AlN (aluminum nitride), Ta_Al, charge -1, spin 3/2, about Cs symmetry | PBEsol on HSE06 geometries (remark: sensitive to the k-mesh) | sum of Al atomic spin populations 0.70 electrons | sum of N atomic spin populations 0.83 electrons | sum of Ta atomic spin populations 1.48 electrons
interstitial Rh in amorphous TiO2, Fermi level at mid-gap | r2SCAN+rVV10 on r2SCAN geometries (remark: not checked against measurements; a learned potential made the glass) | most stable charge state 3 e
anatase TiO2, Cr_Ti, charge +1, spin 1/2, about Cs symmetry, nucleus: O with 1 Cr at 1.78 Å and 2 Ti at 2.02 to 2.03 Å, 1.78 Å from the atom with the most spin | HSE06 hybrid DFT | ¹⁷O principal hyperfine coupling constant (smallest in magnitude) 7.06 MHz | intermediate-magnitude principal value of the ¹⁷O hyperfine tensor -11.4 MHz | ¹⁷O HFC principal value Aii (greatest in magnitude) 18.9 MHz | core contribution to the ¹⁷O Fermi contact term -5.30 MHz
a-In–Ga–Zn–O with cation ratio In:Ga:Zn = 10:1:1, O atom (bonded to 4 In; 2.92 Å from the defect) at an O vacancy holding one H (charge -1; as H on metal; the missing O was bonded to 3 In; nearest metals In at 1.8 Å, In at 2.2 Å, In at 2.2 Å, In at 2.9 Å and In at 3.6 Å) | LAK on r2SCAN geometries (remark: such values missed their lab check; a learned potential made the glass; it may ionize in a larger cell; metals trap two of the electrons, and in HSE06 such forms are almost never as stable as charge +1) | nuclear quadrupole coupling constant C_Q of ¹⁷O 2.71 MHz
hydroxylated m-HfO2(001) with 7.6 bridging OH per nm², reaction O-AlEt2* + H2O → O-AlEt(OH)* + C2H6 (co-reactant's ligand exchange; following O-H* + AlEt3 → O-AlEt2* + C2H6; the grafted Al is bonded to two O of the surface), 1.06 nm² cell | transition-state theory on HSE06-D3(BJ)//r2SCAN+rVV10 (remark: r2SCAN+rVV10 missed its lab check on barriers; the barrier may be largely the molecule's release from another site) | base-10 logarithm of the forward reaction rate constant (s⁻¹) from the adsorbed complex at 400 °C 6.5
interstitial H near the interface of pseudomorphic Si on Si0.75Ge0.25(001), 4.1 Å into the Si from interface 1, bonded to 2 Si at charge +1, bonded to 1 Si at charge -1 | HSE06 hybrid DFT (remark: one site in one model; a metastable level; this method missed its lab check) | 0/-1 CTL with respect to the VBM of Si 0.64 eV | depth of the (0/-1) transition level below the Si conduction band edge 0.34 eV
GaAs (gallium arsenide), Cu_Ga–O_As pair, charge -1, atom: As with 1 Cu at 2.30 Å and 3 Ga at 2.41 to 2.43 Å, 2.3 Å from the defect | r2SCAN ΔSCF (remark: such values missed their lab check; one k-point can split like atoms by about 0.3 eV) | ΔBE(As 3d) vs. defect-free bulk -0.70 eV | As 3d initial-state CLS vs. defect-free bulk -0.72 eV | ΔEB(As 3d) due to final-state effects (vs. the pristine host) 0.02 eV
OH-terminated α-cristobalite SiO2(101) with 4.9 single Si-OH groups per nm², band of the Si-O stretch of OH bonded to Si (mixed with the bend of OH bonded to Si; the lower in wavenumber of 2 such; 2 modes per cell) at the reacting site after the step O-H* + SiMe3(OEt) → O-SiMe2(OEt)* + CH4, 1.6 nm² cell | rev-vdW-DF2 (remark: such values missed their lab check in r2SCAN+rVV10; the product may have lower forms) | intensity-weighted mean harmonic frequency 897 1/cm
water-induced Si–H scission in the Si model cluster SiH(SiH3)2-H under aqueous conditions, 6 further explicit waters, in pure water, associative path | ωB97M-V/SMD//B3LYP-D4 (remark: this method missed its lab check) | electronic energy of the reactant complex relative to the isolated reactants -20.3 kJ/mol | electronic energy of the first saddle point (Si–O bond making with 2 H transfers) relative to the separated-reactant asymptote 67.3 kJ/mol | electronic energy ΔE of the addition intermediate referenced to the free reactants 58.3 kJ/mol | electronic energy of the second transition state relative to the separated reactants (Si-H breaks and 2 H transfers) 80.6 kJ/mol | product complex (PC) electronic energy relative to infinitely separated reactants -43.2 kJ/mol
amorphous In-Zn-O with In:Zn = 1:2, O atom (bonded to 1 In and 3 Zn; 3.08 Å from the defect) at interstitial H (charge -1; as H on metal; nearest metals Zn at 1.8 Å, In at 1.9 Å, In at 2.3 Å, Zn at 2.8 Å and Zn at 3.2 Å) | r2SCAN meta-GGA (remark: not checked against measurements; a learned potential made the glass; usually not the lowest form at this charge; includes a lasting rearrangement of the glass; without the cell's charged background, about 0.2 eV higher per unit of positive charge; with the core hole its sign may differ) | initial-state O 1s core-level shift (CLS) from the mean O binding energy in the defect-free film 0.06 eV | initial-state ΔBE(O 1s) vs. the same atom without the defect -0.04 eV
an S vacancy with added F near the interface of amorphous HfO2 on monolayer WS2, 1.5 Å into the monolayer WS2 from interface 1 | r2SCAN+rVV10 (remark: one site in one model; a metastable level in HSE06; the same calculation in HSE06 missed its lab check) | 0/-1 transition energy above the valence-band top of single-layer WS2 1.56 eV
polar o-Hf0.5Zr0.5O2 with 3.12% of the cations replaced by Ba and 1.56% of the O sites left vacant as compensation, clamped to the polar phase's (001) plane at +2% biaxial strain, in its own lowest orientation, one quasi-random Zr16Hf15BaO63 cell | r2SCAN+rVV10 | average volume per cation 34.51 Å^3 | half the trace of the in-plane stress tensor (tensile positive) 5.2 GPa
AlAs (F-43m), in uniaxial strain normal to (110), lateral lattice held | r2SCAN meta-GGA | in-plane normal stress component parallel to [001] at the stress maximum (positive if tensile) 6.32 GPa | normal stress σ acting in the plane at 90° to [001], at the highest point of the stress-strain curve (σ > 0 in tension) 2.70 GPa | d_min(Al–As) at peak stress (neighbor pairs of the unstrained lattice) 2.49 Å | length of the longest original Al–As bond at the stress maximum 2.89 Å
Ge(110):F (1 F per top Ge), etch step (*Ge)(*GeF)GeF2 + HF(g) → (*Ge)GeF3 + *GeHF (HF breaking the Ge-Ge chain bond; once the site has reacted with 1 F2), 1.36 nm² cell | r2SCAN+rVV10 | μ⊥(TS) − μ⊥(initial surface) per cell, positive toward the vacuum 0.24 e Å | partial atomic charge (Hirshfeld) of the reacting F in the transition structure -0.06 e | partial atomic charge (Hirshfeld) of the reacting H in the transition structure 0.12 e | outward supercell dipole with surface-bound products minus that of the starting surface 0.11 e Å
slab model of the tetragonal HfO2 (101) surface (P42/nmc, free-standing, 6 cation layers), indexed on a 3.6 × 3.6 × 5.2 Å cell, with 2 H2O taken up on each face, doped with 1 Al for Hf and 1 interstitial H per 45 Å² cell, dopants in the middle layers | one-shot HSE06 on r2SCAN+rVV10 orbitals and geometries (remark: not checked against measurements; the doped film is only metastable; sensitive to the arrangement of H; the k-mesh can miss a band edge) | E_vac − E_VBM at the face with the higher vacuum level before doping 7.64 eV | ionization potential, face with the lower vacuum level before doping 7.35 eV | electron affinity at the face with the higher vacuum level before doping 1.75 eV | χ at the face whose vacuum level was lower before doping 1.47 eV | theoretical band gap Eg (counting any surface states) 5.88 eV
amorphous In-Ga-O with In:Ga = 3:1, O atom (neighbours Ga at 1.90 Å (which has 5 O), In at 2.06 Å (5 O), In at 2.12 Å (6 O); 2.75 Å from the defect) at interstitial H (charge -1; as H on metal; nearest metals In at 1.8 Å, In at 2.0 Å, Ga at 2.9 Å, In at 3.1 Å and In at 3.3 Å) | HSE06 on r2SCAN geometries (remark: such values missed their lab check; a learned potential made the glass; usually not the lowest form at this charge) | nuclear quadrupole coupling constant C_Q of ¹⁷O 4.37 MHz | quadrupole asymmetry parameter η 0.71
amorphous InGaZnO4, H atom (neighbours In at 1.73 Å (which has 3 O), In at 2.08 Å (5 O); nearest O at 2.40 and 2.80 Å) at an O vacancy with one H 3.5 Å away (charge -1; as H on metal; the missing O was bonded to 3 In and 1 Zn; the metals nearest to the vacant site are Zn at 1.5 Å, Zn at 1.7 Å, Zn at 1.8 Å, Zn at 2.4 Å and Zn at 3.2 Å) | r2SCAN meta-GGA (remark: such values missed their lab check, which had only other elements; a learned potential made the glass; metals trap two of the electrons, and in HSE06 such forms are almost never as stable as charge +1; includes a lasting rearrangement of the glass) | ²H quadrupole coupling constant C_Q 0.075 MHz | quadrupole asymmetry parameter η 0.07
Ru(0001), with a full layer of H in fcc hollows, C atom (in C12H33HfN4, which has no bond to the surface; bonded to 3 H and C; one of 4 alike) of reacted Hf(NEtMe)4 (turned into C12H33HfN4 (with H from the slab, with no bond to the surface)), coverage 0.63 per nm² | r2SCAN ΔSCF on r2SCAN+rVV10 geometries (remark: its lab check passed, but had no case like this; other products may be lower; the hole is probably overscreened in this small cell) | C 1s core-level binding energy (CLBE, Fermi-level reference, aligned to one measured peak) 285.46 eV
ZnO (P63mc) with Nb on 1.39% of the Zn sites (5.9×10²⁰ cm⁻³), periodic array of neutral dopants, at the undoped r2SCAN lattice, site symmetry m | r2SCAN meta-GGA (remark: not checked against measurements; another form is close in energy, and other methods may prefer it) | mean normal strain (εxx + εyy + εzz)/3 on freeing the cell 0.228 % | relative c-axis expansion expected on cell optimization -0.064 % | relative linear expansion perpendicular to c expected on cell optimization 0.374 % | fractional lattice constant change divided by dopant number density 3.88 Å^3 | theoretical lattice-strain component of ΔEg upon doping -0.005 eV
the reaction SiI2OCH3* → SiIOCH3* + I* on Si-terminated ZrSi2(021) (axes c < a < b) | RPBE//rev-vdW-DF2 | Ea from the adsorbed reactant 0.30 eV
IrO2 (iridium oxide) (P42/mnm), vacancy-assisted Au migration, on Ir's site, paired with a vacancy of Ir | PBEsol on r2SCAN geometries (remark: the same calculation in r2SCAN missed its lab check; a structure wasn't relaxed in its final electronic state) | Q at fixed vacancy concentration 4.29 eV
Cu(hfac)(cod)* → Cu(cyclo[CCH2CH2CHCHCH2CH2CH])(hfac)* + H* on Al-terminated θ-CuAl2(001) at 3.8 CH3 per nm² precoverage, 1.83 nm² cell, cod: 1,5-cyclooctadiene, hfac: hexafluoroacetylacetonate | harmonic transition-state theory on r2SCAN+rVV10//rev-vdW-DF2 (remark: the same calculation in rev-vdW-DF2 missed its lab check on clean surfaces' barriers; the surface itself rearranges; a bond is so stretched that an adsorbate may be little more than its pieces; an adsorbed state may be short-lived; it may split as it lands; the search may have missed a lower arrangement of the layer; the barrier may be too low, as DFT didn't follow the whole path; may be too fast, as any rise to the separated fragments isn't counted) | log10 of the forward rate constant in s⁻¹ at 200 °C 0.1 | log10 of the forward rate constant in s⁻¹ at 300 °C 2.2 | log10 of the forward rate constant in s⁻¹ at 400 °C 3.7
B-O bond-breaking reaction in wet etching of borosilicate glass (modeled as a B(OH)2-OSi(OH)3 cluster) by aqueous HF, no further explicit waters, etchant at 1 mol/L, associative path | DLPNO-CCSD(T)/CBS//B3LYP-D4 plus ωB97M-V/SMD solvation (remark: this method missed its lab check) | maximum Gibbs energy rise from the reactants or any minimum to a later transition state at 25 °C 111.4 kJ/mol | log10(k_Eyring/s⁻¹) per bond at 25 °C with 1 mol/L etchant -6.7
polar orthorhombic (Pca21) Hf0.5Zr0.5O2 with Zn on 3.12% of the cation sites and compensating vacancies on 1.56% of the O sites, clamped to the polar phase's (001) plane at 0% biaxial strain, in its own lowest orientation, one quasi-random Zr16Hf15ZnO63 cell | r2SCAN+rVV10 | effective coordination of Zn atoms 5.0 | average bond length lav of Zn 2.086 Å | effective coordination of Hf atoms 6.7 | average bond length lav of Hf 2.127 Å | effective coordination of Zr atoms 6.7 | average bond length lav of Zr 2.143 Å